When ThCoSn (#189) is calculated with r²SCAN+rVV10, the ratio of the second-greatest to the greatest of the three principal plasma energies is 0.54, the share of sunlight that a flat surface absorbs is 44 %, the transmittance of daylight through a film 200 nm thick is 0.00 %, the plasmonic quality −ε1/ε2 at 555 nm is 0.00, the reflectance at 555 nm is 54 % and the contrast of the reflectance between polarisations at 555 nm is 3 points.
When Ba2HoNbO6 (Fm-3m) is calculated with r²SCAN0, of the electrons alone, at long wavelengths, the birefringence is 0.000 and the refractive index is 2.005.
When Ga4SiSb2Te (#121) is calculated with r²SCAN+rVV10, the lattice thermal conductivity in its best direction at 300 K by the Boltzmann equation in r2SCAN is 13.62 W/(m K).
We ran r2SCAN on La2Pt3P (#166) and found that its shear modulus is 50 GPa and its Young's modulus is 134 GPa.
When calcium scandium oxide (CaSc2O4) (#62) is calculated with r2SCAN, the lattice thermal conductivity along a at 300 K by the Boltzmann equation in r2SCAN is 4.84 W/(m K), the lattice thermal conductivity along b at 300 K by the Boltzmann equation in r2SCAN is 11.49 W/(m K), the lattice thermal conductivity along c at 300 K by the Boltzmann equation in r2SCAN is 4.78 W/(m K), the free path beyond which half of the heat is carried at 300 K by the Boltzmann equation in r2SCAN is 20.1 nm, the mean lattice thermal conductivity with one isotope of each element at 300 K by the Boltzmann equation in r2SCAN is 7.07 W/(m K) and the share of the heat-carrying phonons' scattering that is by four-phonon collisions at 300 K by the Boltzmann equation in r2SCAN is 8.9 %.
We ran r2SCAN on the (2 1 1) surface of bcc niobium metal and found that its surface energy is 2.53 J/m2. In experiments on Nb (Im-3m), the mean surface energy is 2.1 J/m² (high temperature, near melting point).
When Ni3AlO6 (#164) is calculated with r2SCAN, the density is 5.07 g/cm³, the cohesive energy is 5.04 eV/atom and the states at Fermi level is 0.19 per eV per atom.
We ran r²SCAN+rVV10 on the (3 1 0) surface of Cd4BeTe5 (#82) and found that its surface energy is 0.50 J/m2.
We ran OFR2 on Hf3TaFe4 (#123) and found that its formation energy is -0.28 eV/atom.
We ran r2SCAN on half-Heusler TiPdSn (F-43m) and found that its density is 7.72 g/cm³, its energy above competing phases is -104 meV/atom and its cohesive energy is 4.65 eV/atom.
We ran r2SCAN on monoclinic Nb12O29 and found that its computed band gap is 0.00 eV.
We ran r²SCAN, harmonic on Sc3GaN2 (P63/mmc) (element: Ga, at: M) and found that its lowest optical phonon at Γ (negative if imaginary) by r2SCAN is 69 cm⁻¹, its highest phonon at Γ without the LO shift by r2SCAN is 563 cm⁻¹, its lowest phonon among the waves that double the cell (negative if imaginary) by r2SCAN is 33 cm⁻¹, its most imaginary phonon (negative, or 0 if there is none) by r2SCAN is 0 cm⁻¹, its top of the phonon spectrum by r2SCAN is 577 cm⁻¹ and its mean phonon frequency by r2SCAN is 309 cm⁻¹.